Calculated properties

MgPt6Ga8 (R-3); r²SCAN; E_form -0.69 eV per atom
Pd4Cu7Ag (P-1); r²SCAN; E_form -0.06 eV per atom
Ba2CaFeV2F14 (C2/c); r²SCAN+U; E_form -3.60 eV per atom
Rb3SmDy2Se6 (C2/m); r²SCAN+rVV10; E_form -2.04 eV per atom
MgHf2Al3 (P63/mmc); r²SCAN; E_form -0.35 eV per atom
Sm2NiMnO6 (P21/c); r²SCAN+U; E_form -2.84 eV per atom
KTlCaCl6 (P-31c); r²SCAN+rVV10; E_form -1.87 eV per atom
HfMoSn4 (I4/mcm); r²SCAN; E_form -0.10 eV per atom
YSc3Fe8 (R3m); r²SCAN; E_form -0.10 eV per atom
PuPtH6 (R-3m); r²SCAN; E_form -0.38 eV per atom
Ni2CoS3 (P3m1); r²SCAN; E_form -0.43 eV per atom
La2Ir4InSb3 (P-4m2); r²SCAN; E_form -0.73 eV per atom
Mg6PdAg5 (P2/m); r²SCAN; E_form -0.29 eV per atom
TiMnRu2 (P4/mmm); r²SCAN; E_form -0.49 eV per atom
Hf3Ti3CoTe2 (P-62m); r²SCAN; E_form -0.43 eV per atom
TiV2Co9 (P4/mmm); r²SCAN; E_form -0.08 eV per atom
FeThCl6 (C2/c); r²SCAN+U+rVV10; E_form -1.94 eV per atom
AgPuH2Br8 (P-1); r²SCAN+rVV10; E_form -0.81 eV per atom
TiRh5Al4 (P4/mmm); r²SCAN; E_form -1.10 eV per atom
FeV2O4 (I41/a); r²SCAN+U; E_form -2.25 eV per atom
NaGeNbO5 (P21/c); r²SCAN; E_form -2.40 eV per atom
YCuSb (P-6m2); r²SCAN; E_form -0.79 eV per atom
dihydrogen monoxide (C2221); r²SCAN+rVV10; E_form -1.01 eV per atom; vs lab value: H2O (ice, P63/mmc): formation enthalpy = -292.05 kJ/mol (298 K)
CuPd2S4 (Cmmm); r²SCAN; E_form -0.33 eV per atom